- ordered Mg₀.₂Cd₀.₄Hg₀.₄S₀.₄Te₀.₆ (Cm): r2SCAN mean electron effective mass 0.09 m_e